{"formula": "Gd₂RhAl₃", "sg": "P6₃/mmc", "xc": "DFT (r2SCAN)", "nearest neighbours (Rh–Al) [Å]": 2.67, "nearest neighbours (Gd–Al) [Å]": 3.13}
{"formula": "K₃Ho₃ZrS₈", "sg": "R-3m", "xc": "r2SCAN+rVV10", "nearest neighbours (Zr–S) [Å]": 2.60, "nearest neighbours (Ho–S) [Å]": 2.71, "nearest neighbours (K–S) [Å]": 3.15}
{"formula": "Y₆Sb₂As₃Te", "sg": "C2/m", "xc": "r2SCAN+rVV10", "nearest neighbours (Y–As) [Å]": 2.88, "nearest neighbours (Y–Sb) [Å]": 3.05, "nearest neighbours (Y–Te) [Å]": 3.11}
{"formula": "Mg₂CrB₆", "sg": "Pbam", "xc": "DFT (r2SCAN)", "nearest neighbours (B–B) [Å]": 1.72, "nearest neighbours (Cr–B) [Å]": 2.24, "nearest neighbours (Mg–B) [Å]": 2.42}
{"formula": "PbPaNS₂", "sg": "P4/nmm", "xc": "r2SCAN+rVV10", "nearest neighbours (Pa–N) [Å]": 2.30, "nearest neighbours (Pb–S) [Å]": 2.67}
{"formula": "Sr₃Ta₂MoO₉", "sg": "P-3m1", "xc": "r2SCAN+U", "nearest neighbours (Ta–O) [Å]": 1.96, "nearest neighbours (Mo–O) [Å]": 2.08, "nearest neighbours (Sr–O) [Å]": 2.84}
{"formula": "CoPtTaO₆", "sg": "P4₂nm", "xc": "r2SCAN+U", "nearest neighbours (Co–O) [Å]": 1.90, "nearest neighbours (Ta–O) [Å]": 1.95, "nearest neighbours (Pt–O) [Å]": 1.99}
{"formula": "Cr₃RhS₆", "sg": "R-3", "xc": "DFT (r2SCAN)", "nearest neighbours (Cr–S) [Å]": 2.36, "nearest neighbours (Rh–S) [Å]": 2.39}
{"formula": "Ti3Cu4Ge4", "sg": "Immm", "xc": "DFT (r2SCAN)", "nearest neighbours (Cu–Ge) [Å]": 2.33, "nearest neighbours (Ti–Ge) [Å]": 2.74}
{"formula": "Ba₃P₂S₈ (barium orthothiophosphate)", "sg": "P-3m1", "xc": "r2SCAN+rVV10", "nearest neighbours (P–S) [Å]": 2.01, "nearest neighbours (Ba–S) [Å]": 3.07}
{"formula": "ordered BaTe₀.₇₅S₀.₂₅", "sg": "P2/c", "xc": "r2SCAN+rVV10", "nearest neighbours (Ba–S) [Å]": 3.28, "nearest neighbours (Ba–Te) [Å]": 3.40}
{"formula": "Fr₂NpO₄", "sg": "I4/mmm", "xc": "DFT (r2SCAN)", "nearest neighbours (Np–O) [Å]": 1.89, "nearest neighbours (Fr–O) [Å]": 3.15}